First-principles data

EtSH adsorbed on amorphous SiO2 with 4.1 OH per nm² (intact molecule, surface coverage 0.69 nm^-2) was studied in CCSD(T)-corrected RPA+rSE//r2SCAN+rVV10 (remark: this method missed its lab check; one small patch, and a learned potential made the glass; the surface is metastable, as it has a lower form), where its adsorption energy E_ads (negative = exothermic) equals -0.64 eV.
Within RPBE-D3//r2SCAN+rVV10, benzene adsorbed on hydroxylated α-Al2O3(0001), with 15.3 bridging OH per nm² (intact molecule, surface coverage 0.73 nm^-2) (remark: not checked against measurements) is found to have an adsorption energy E_ads (negative = exothermic) of -0.53 eV.
Within HSE06-D3//r2SCAN+rVV10, GeH₄/a-HfO₂ with 6.7 surface OH groups per nm² (intact molecule, surface coverage 0.84 nm^-2) (remark: not checked against measurements; one small patch, and a learned potential made the glass) is found to have an adsorption energy E_ads (negative = exothermic) of -0.53 eV.
Within rev-vdW-DF2, AsH3 adsorbed on Mo(110), with half a layer of O in threefold hollows (2×1) (coverage 0.89 per nm², intact) (remark: not checked against measurements; at best metastable, as a reacted form is lower in r2SCAN+rVV10) is found to have an adsorption energy E_ads (negative = exothermic) of -0.79 eV.
GaMe3 adsorbed on β-Si3N4(0001) with 6.0 NH2 and 6.0 NH per nm² (intact molecule, surface coverage 0.67 nm^-2) was studied in r2SCAN+rVV10 (remark: not checked against measurements), where its adsorption energy E_ads (negative = exothermic) equals -1.07 eV.
Within RPA+rSE@PBEsol//r2SCAN+rVV10, HF on Si(100)(2×1) with a single OH and a single H on each dimer, the OH groups aligned on one side of the row (intact molecule, surface coverage 0.85 nm^-2) (remark: not checked against measurements) is found to have an adsorption energy E_ads (negative = exothermic) of -0.70 eV.
adsorbed cyclo-CH₂CH₂CH₂CH₂CHCH on the (101̄1) surface of ruthenium was studied in RPBE//rev-vdW-DF2 (remark: the same calculation in rev-vdW-DF2 missed its lab check), where its E_ads (negative if bound) equals -0.30 eV and its E_f (vs. CH₄(g), H₂(g)) equals 5.72 eV.
W(CO)₆/Cl/Si₀.₅Ge₀.₅(100)-(2×1) with 1 ML Cl, i.e. one Cl per surface dimer atom (intact molecule, surface coverage 0.82 nm^-2) was studied in ωB97M-V//r2SCAN+rVV10 (remark: not checked against measurements; one random arrangement of the alloy), where its adsorption energy E_ads (negative = exothermic) equals -0.58 eV.
adsorbed HF on bare Ir(111) (intact molecule, surface coverage 0.98 nm^-2) was studied in r2SCAN+rVV10 (remark: this method missed its lab check), where its adsorption energy E_ads (negative = exothermic) equals -0.23 eV.